| Compound | Symmetry | Functional | Result | experiment |
|---|---|---|---|---|
| monoclinic KMo2O6F | C2/c | r²SCAN shifted to the HSE06 gap | n_∞ 2.09; clamped-ion dielectric permittivity ε(∞) 4.39; n at 589 nm 2.17; Δn (long-wavelength limit) 0.258; optical birefringence at 589 nm 0.299; Abbe value 20 | - |
| orthorhombic Cs2ThF6 | Immm | r²SCAN shifted to the HSE06 gap | n_∞ 1.50; clamped-ion dielectric permittivity ε(∞) 2.25; n at 589 nm 1.51; Δn (long-wavelength limit) 0.011; optical birefringence at 589 nm 0.012; Abbe value 85 | Cs2ThF6 (phase not stated): refractive index = 1.5 (at 589 nm, least principal value) |
| orthorhombic K2BaNpO5 | Immm | r²SCAN shifted to the HSE06 gap | n_∞ 1.84; clamped-ion dielectric permittivity ε(∞) 3.38; n at 589 nm 1.87; Δn (long-wavelength limit) 0.060; optical birefringence at 589 nm 0.062; Abbe value 35 | - |
| trigonal LiDyTe2 | P-3m1 | r²SCAN+rVV10 shifted to the HSE06 gap | n_∞ 2.83; clamped-ion dielectric permittivity ε(∞) 8.03; n at 589 nm 3.37; Δn (long-wavelength limit) 0.115; optical birefringence at 589 nm 0.290; direct absorption edge (α = 1 μm⁻¹) 2.37 eV | - |